Q: What does HSE06 hybrid DFT give for a Sr dopant on a Ba site (Sr_Ba) in BaPtCu intermetallic (P-6m2) (1 of 8 replaced)?
A: The electronic DOS in a window of about ±0.4 eV centered on the Fermi energy is 0.290 states/eV per atom.

Task: estimate the r2SCAN+SOC result for a neutral Pd-site vacancy (V_Pd) (site 1 of 3) in strontium palladium tin antimonide (Sr2Pd4SnSb3) (P-4m2) (supercell of 30 atoms).
Answer: electronic DOS in a window of about ±0.4 eV centered on the Fermi energy 0.478 states/eV per atom

Q: What does r2SCAN meta-GGA give for Ge2SbTe3 (P2_1/m)?
A: The electronic DOS in a window of about ±0.4 eV centered on the Fermi energy is 0.245 states/eV per atom.

Q: What does rMS-RPBEl give for CeIrGa3 intermetallic (Fmm2)?
A: The electronic DOS in a window of about ±0.4 eV centered on the Fermi energy is 1.478 states/eV per atom.

Task: estimate the DFT (PBEsol) result for cesium sodium antimonide (CsNaSb) (I4/mmm).
Answer: electronic DOS in a window of about ±0.4 eV centered on the Fermi energy 0.255 states/eV per atom

Task: estimate the r2SCAN meta-GGA result for Ag5Cd intermetallic (C2/m).
Answer: electronic DOS in a window of about ±0.4 eV centered on the Fermi energy 0.269 states/eV per atom

Q: What does OFR2 give for a Mo dopant on a Cr site (Mo_Cr) (site 1 of 2) in hafnium niobium chromium nitride (HfNb2Cr2N5) (R3m) (1 of 8 replaced) (remark: doubtful: the cells may differ in a second way, such as a distortion that only some of them made, so their differences needn't come from the stated change)?
A: The electronic DOS in a window of about ±0.4 eV centered on the Fermi energy is 0.349 states/eV per atom, the spin polarisation near the Fermi level is -6.60 % and the net spin magnetization integrated over the cell is 15.32 μ_B.

Task: estimate the DFT (PBEsol) result for Hf substituting for Ti (site 1 of 8) in Ti2Ta (P21/m) (1 in 32).
Answer: electronic DOS in a window of about ±0.4 eV centered on the Fermi energy 1.459 states/eV per atom

Task: estimate the vdW-DF result for Nb3W3PtAl (R3).
Answer: electronic DOS in a window of about ±0.4 eV centered on the Fermi energy 1.030 states/eV per atom

Task: estimate the r2SCAN meta-GGA result for BaPt3 intermetallic (C2/m).
Answer: electronic DOS in a window of about ±0.4 eV centered on the Fermi energy 0.530 states/eV per atom

Task: estimate the HSE12s result for a neutral Ca-site vacancy (V_Ca) (site 2 of 2) in calcium bismuth antimonide (Ca2BiSb) (R3m) (supercell of 32 atoms).
Answer: electronic DOS in a window of about ±0.4 eV centered on the Fermi energy 0.204 states/eV per atom

Q: What does r2SCAN+SOC give for CaNb2Ir2 intermetallic (I4/mmm)?
A: The electronic DOS in a window of about ±0.4 eV centered on the Fermi energy is 0.493 states/eV per atom.

Task: estimate the DFT-LDA result for cobalt niobium germanide (Co2NbGe2) (I4/mmm).
Answer: electronic DOS in a window of about ±0.4 eV centered on the Fermi energy 0.790 states/eV per atom

Task: estimate the r2SCAN+rVV10 result for a neutral Sc-site vacancy (V_Sc) in Sc4FeRh3 intermetallic (I4/mmm) (supercell of 32 atoms) (remark: doubtful: the cells may be in different spin or electronic states, so their differences needn't come from the stated change).
Answer: electronic DOS in a window of about ±0.4 eV centered on the Fermi energy 0.508 states/eV per atom, spin polarisation near the Fermi level -27.14 %, net spin magnetization integrated over the cell 5.693 μ_B and largest single-site spin moment (m_max) 2.329 μ_B

Q: What does r2SCAN+SOC give for a Hf dopant on a Zr site (Hf_Zr) in zirconium manganese iron phosphide (ZrMnFeP2) (I-4m2) (1 of 5 replaced)?
A: The electronic DOS in a window of about ±0.4 eV centered on the Fermi energy is 0.526 states/eV per atom.

Q: What does r2SCAN meta-GGA give for iron cobalt germanide (Fe6CoGe) (R-3m)?
A: The electronic DOS in a window of about ±0.4 eV centered on the Fermi energy is 0.494 states/eV per atom, the spin polarisation near the Fermi level is -31.80 % and the largest single-site spin moment (m_max) is 2.948 μ_B.